First-principles data

compound, system, functional, remark, result
"substrate-free Hf0.5Zr0.5O2 film 8 cation layers thick, cut parallel to the (112) plane of the tetragonal P42/nmc crystal", "indexed using lattice parameters 3.6, 3.6 and 5.2 Å, alternating planes of hafnium and zirconium, uptake of 3 NH3 per 37 Å² cell on each face", LDA on r2SCAN+rVV10 geometries, not checked against measurements; it may have no barrier to the lower form; only metastable, "surface formation energy (mean of both faces, relative to the crystal and free NH3 at 0 K) 0.2 J m-2; E − E_ref (ref.: bulk monoclinic P21/c with isolated NH3 at 0 K) 134.4 meV per cation"
"substrate-free ZrO2 film 6 cation layers thick, cut parallel to the (001) plane of the tetragonal P42/nmc crystal", "hkl for a 3.6 × 3.6 × 5.2 Å cell, ε_biax = -1.5%, bare", r2SCAN+rVV10, not checked against measurements, "surface formation energy (mean of both faces, relative to the equally strained crystal) 1.6 J m-2; total energy minus that of the strain-free bulk P21/c structure 514.0 meV per cation; ΔE_bulk of the parent crystal at the same strain vs. the strain-free m-phase (P21/c) 89.3 meV per cation; unsigned vacuum potential jump ΔV_vac between opposite faces 0.00 eV"
"substrate-free HfO2 film with a thickness of 8 cation layers, cut parallel to the (110) plane of the polar Pca21 crystal", "top and bottom surfaces each with 3 adsorbed HF per 36 Å² cell, polar direction c", r2SCAN+rVV10, not checked against measurements, "surface formation energy (mean of both faces, relative to the crystal and free HF at 0 K) -1.0 J m-2; E − E_ref (ref.: bulk monoclinic P21/c with isolated HF at 0 K) -228.5 meV per cation; energy of the parent bulk crystal relative to the bulk monoclinic (P21/c) phase 44.8 meV per cation; reaction energy per HF taken up by the bare film (negative if exothermic) -2.303 eV"